DFT results

Ge3Si4C3 (space group Cm), neutral Si interstitial, 30-atom cell by r2SCAN => largest shift of a host atom 0.983 Å
PtPd4Cu3 (space group Pmma), neutral Cu monovacancy (site 1 of 3), pure-element reservoirs, 32-atom supercell by PBEsol => formation energy 1.64 eV